Crystal, Space group, Case, Functional, Remark, Result
tetragonal Ta-Pd-Ga compound TaPd9Ga2, P4/mmm, "neutral vacant palladium site (Va_Pd) (site 4 of 4), relative to the pure elements, supercell of 48 atoms", r2SCAN+SOC, doubtful: it includes the strain energy of another functional's geometry, formation enthalpy 1.67 eV
tetragonal Co-Cu-Ga compound Co5CuGa4, P4/mmm, "(110) facet, d_slab = 4.0 Å", HSE12s, doubtful: it includes the strain energy of another functional's geometry, surface energy σ 0.52 J m⁻²
rhombohedral CaGe2P2, R-3m, "neutral argon interstitial defect (Ar_i), supercell size: 35 atoms", HISS, -, density of states within about 0.4 eV of the Fermi energy 0.074 states/eV per atom
trigonal Cr2TiW2N5 (chromium titanium tungsten nitride), P3m1, "neutral vacant chromium site (Va_Cr) (site 1 of 2), relative to the pure elements, supercell of 40 atoms", PBEsol, "doubtful: the cells may be in different spin or electronic states, so their differences needn't come from the stated change", formation enthalpy -0.14 eV
trigonal CdSe2Te2Zn3, P3m1, "substitutional mercury on the cadmium site (Hg_Cd), 1-in-4 replacement", PBEsol, -, theoretical highest occupied to lowest unoccupied eigenvalue gap 0.000 eV
orthorhombic O7P2Zr, Pnnm, "(001) facet, d_slab = 5.4 Å", LDA, -, ionization potential (IP) 8.80 eV
Ta2Sn, I4/mmm, "(101) surface, 9.8 Å film", r2SCAN+SOC, -, work function φ 3.36 eV
monoclinic SSe9Sn3Ti2, Cm, -, r2SCAN+D3(BJ), doubtful: it includes the strain energy of another functional's geometry, formation energy -0.72 eV atom⁻¹
monoclinic SrMoO4 (strontium molybdenum oxide), P21/c, "(001) facet, d_slab = 3.5 Å", HISS, -, ionization potential (IP) 8.94 eV
At4Ba4Pb, -, "(001)-oriented slab, roughly 11 angstroms thick, using the ordered phase's crystallographic axes, outermost astatine atoms replaced by bromine", r2SCAN, -, electron affinity 2.15 eV
tetragonal Mg-La-Cu-Ga compound MgLaCuGa2, I-4m2, -, r2SCAN, -, unit-cell parameter a 4.312 angstrom; c-axis length 10.99 angstrom
orthorhombic Li2SnO3 (lithium tin oxide), Cmc21, "(100) facet, d_slab = 5.0 Å", optB88-vdW, -, ionization potential (IP) 6.42 eV